Computed values

aqueous [Cu(C3H3N2)2]⁻, linear, singlet, ligand bound by 2 ring N; ligand, in any protonation state: imidazole | ωB97M-V/SMD//B3LYP-D4 with no outer waters | HOMO energy -8.216 eV | LUMO level (possibly a diffuse orbital) 1.099 eV | gas-to-solution transfer energy (continuum solvent model) -199.8 kJ/mol | dipole moment relative to the centre of mass 2.13 D
amorphous Al2O3 with 7.2 OH per nm², Mo(CO)6 adsorbed on a full inhibitor layer of butyltrihydroxysilane (bound by Si(nBu)(OH)3 + OH* → SiC4H11O3* + H2O; 3.6 per nm²), less one molecule per cell,, 1.11 nm² cell | r2SCAN+rVV10 (remark: one patch of a glass that a learned potential made; the reference layer relaxed to a lower form; the slab has a lower form) | shortest distance from the molecule's O to the surface's H 2.13 Å | Mo height of the precursor above the pristine layer's top heavy atom -0.6 Å | net Bader charge of the adsorbed molecule -0.03 e
bare Cu(100), ordered monolayer of the thiol C8H18S (R-SH → RS* + ½ H2, R = octyl), 3.94 molecules per nm², 1 per cell | rev-vdW-DF2 (remark: not checked against measurements) | work function of the unfunctionalized surface 4.82 eV
sp²-bonded a-BN, reaction B-N + NH3 → B-NH2 + H-N of one molecule with one B-N bond, one site selected for a low-lying transition state and product, d(B–N) = 1.51 Å, ∠B–N–B = 105° and 135° involving this bond, attacked B with 3 N neighbors, leaving N with 3 B | r2SCAN+rVV10 (remark: the glass is a bond-switching model; the molecule is no longer intact at the start) | zero-point correction ΔE_ZPE for the intact molecule adjacent to the bond before reaction (vs. isolated molecule and pristine glass) 0.18 eV
methylated amorphous SiO2 (a model of SiOCH), with 2.8 Si-CH3 and 1.4 OH per nm², reaction [C2H3O2]* + Ru(EtCp)2 → EtCp* + [C2H3O2]Ru(EtCp) (Ru(EtCp)2 = bis(ethylcyclopentadienyl)ruthenium) at a full inhibitor layer of acetic acid (bound by AcOH + OH* → C2H3O2* + H2O; 0.7 per nm²), 1.45 nm² cell, gas at 10 Pa | transition-state theory on HSE06-D3(BJ)//r2SCAN+rVV10 (remark: not checked against measurements; a higher saddle may lie on the way; from a constrained structure, not a true saddle; one patch of a glass that a learned potential made; the slab may have a lower form; with estimated vibrations) | log k (base 10, k in s⁻¹) for the surface reaction from the adsorbed state at 250 °C -18.0
the Σ73 (981)[-111] symmetric tilt grain boundary in bcc Mo | GGA-PBEsol (remark: the same calculation in r2SCAN missed its lab check) | γGB 1.465 J m⁻²
rhombohedral trinickel carbide, r2SCAN-optimized geometry | r2SCAN + Boltzmann transport with a constant mean free path (remark: this method missed its lab check; the bands' parts of the mean Hall coefficient nearly cancel, so unequal scattering could change even its sign) | ordinary RH (B ∥ a, B → 0, 295 K) -1.19 ×10⁻¹⁰ m³/C | ordinary part of the weak-field Hall coefficient at 295 K for H//c (RH < 0 if electron-like) 1.42 ×10⁻¹⁰ m³/C | ordinary ⟨RH⟩ (295 K, B → 0, orientation average) -0.319 ×10⁻¹⁰ m³/C
isolated neutral C–I atom pair, lowest-energy spin-unrestricted solution found | scalar-relativistic r2SCAN (remark: the basis may hold a barely bound electron too tightly) | net number of unpaired electrons at 0.15 Å 1
CH3C(CH3)NH on Si-terminated h-MoSi2(10-11) | detailed balance with unit sticking on rev-vdW-DF2 (remark: this method missed its lab check on binding energies) | log10(kd/s⁻¹) for desorption at 200 °C -0.8 | log10(kd/s⁻¹) for desorption at 300 °C 2.6 | log10(kd/s⁻¹) for desorption at 400 °C 5.0
gallium mononitride (GaN) [P63mc, No. 186], N-site Bi at an IDB* on the (10-10) plane, charge state 0 | r²SCAN | QTAIM charge of Bi in the site adjacent to the fault plane -0.79 e | nearest-neighbor distance of Bi on the site nearest the fault plane 2.395 Å | Bader charge of Bi far from the fault -0.74 e | dNN(Bi) far from the fault 2.407 Å | relaxation volume at a bulk-like site far from the fault plane 26.7 Å^3
a-InGaZnO4 (cooling rate 270 K/ps), Zn atom (neighbours O at 1.89, 1.90, 1.95 and 2.27 Å; nearest metal Zn at 2.97 Å; 2.9 Å from the defect) at interstitial H (charge +1; as a hydroxyl; nearest metals Ga at 2.4 Å, Zn at 2.5 Å, Zn at 2.6 Å, In at 2.9 Å and Zn at 2.9 Å) | LAK on r2SCAN geometries (remark: such values missed their lab check; a learned potential made the glass; includes a lasting rearrangement of the glass) | ⁶⁷Zn quadrupole coupling C_Q (eQV_zz/h) 41.2 MHz | electric-field-gradient (EFG) asymmetry η 0.39
h-BN-like AlN with 16.7% In substitution on the cation sublattice, layers constrained to be planar, fully relaxed, single Al40In8N48 SQS | HSE06 on r2SCAN+rVV10 geometries (remark: this method missed its lab check) | computed band gap (counting any defect levels) 3.48 eV
aqueous [HfF5(H2O)2]⁻, pentagonal bipyramidal, singlet | ωB97M-V/SMD//B3LYP-D4 with no outer waters | IAO partial charge of Hf 1.84 e | average net charge per F ligand from IAO population analysis -0.63 e | average IAO charge per water ligand 0.17 e | IAO partial charge of the most positively charged hydrogen atom 0.431 e
gallium(III) antimonide (GaSb), zirconium-on-gallium substitution (Zr_{Ga}) | r2SCAN+rVV10 with HSE06 band edges (remark: an unsure finite-size correction; this method missed its lab check on levels) | 0–0 transition energy for electron capture starting from charge state +1 0.49 eV | dFC (electron capture, initial charge state +1) 0.06 eV | free-to-bound emission linewidth at 300 K (electron capture in charge state +1) 0.13 eV
elemental silicon (Si) [Fd-3m, No. 227], ordered alloy with aluminum at a site fraction x = 1/16 on the silicon sublattice, cell formula Si15Al, SG F-43m, charge 0, shear plane (111), shear direction [11-2], other σij = 0 | r²SCAN | shear-induced dilatation at 1.4% shear strain 0.0 % | shear-induced dilatation at 3.5% shear strain 0.0 % | shear-induced dilatation at 7% shear strain -0.2 % | shear-induced dilatation at 10.5% shear strain -0.3 % | shear-induced dilatation at 14% shear strain -0.6 % | shear-induced dilatation at 17.5% shear strain -0.9 %
loss of a C atom from CNH* to the Co/Si-terminated CoSi2(110) surface, leaving NH* + C* | harmonic transition-state theory on rev-vdW-DF2 (remark: this method missed its lab check on barriers) | base-10 logarithm of the forward reaction rate constant in s⁻¹ at 200 °C 0.1 | base-10 logarithm of the forward reaction rate constant in s⁻¹ at 300 °C 1.9 | base-10 logarithm of the forward reaction rate constant in s⁻¹ at 400 °C 3.2 | common logarithm of the rate constant of the back reaction in s⁻¹ per site, at 300 °C and unit coverages -0.2